{"formula": "Al3NiPtRh", "sg": "P3m1", "case": "-4.5% biaxial strain in the (0001) plane", "xc": "PBEsol", "ρ × λ parallel to the c axis [10⁻¹⁶ Ω m²]": 8.301, "E_strained − E_unstrained [meV atom⁻¹]": 64.88, "⟨σ∥⟩ (tension positive) [GPa]": -17.61}
{"formula": "Zn2Y2Te", "sg": "P-6m2", "xc": "optPBE-vdW", "ρ × λ parallel to the c axis [10⁻¹⁶ Ω m²]": 40.81}
{"formula": "ZnAu2Pt", "sg": "P4mm", "case": "on the lattice of NiAu2Zn", "xc": "PBEsol", "ρ × λ parallel to the c axis [10⁻¹⁶ Ω m²]": 9.351}
{"formula": "Ru2LaGeSi", "sg": "I4mm", "xc": "r²SCAN", "ρ × λ parallel to the c axis [10⁻¹⁶ Ω m²]": 10.32}
{"formula": "NiCuCa2Ge2", "sg": "P-4m2", "xc": "r²SCAN", "ρ × λ parallel to the c axis [10⁻¹⁶ Ω m²]": 54.50}
{"formula": "Mg4CuIr", "sg": "P4/mmm", "case": "on the lattice of IrCuIn4", "xc": "r²SCAN", "ρ × λ parallel to the c axis [10⁻¹⁶ Ω m²]": 14.74}
{"formula": "ZnAgHf", "sg": "P4/nmm", "xc": "r²SCAN", "ρ × λ parallel to the c axis [10⁻¹⁶ Ω m²]": 14.97}
{"formula": "Sc3Ru2Si", "sg": "P4/mmm", "case": "on the lattice of Sc3Ru2Ga", "xc": "r²SCAN", "ρ × λ parallel to the c axis [10⁻¹⁶ Ω m²]": 28.23}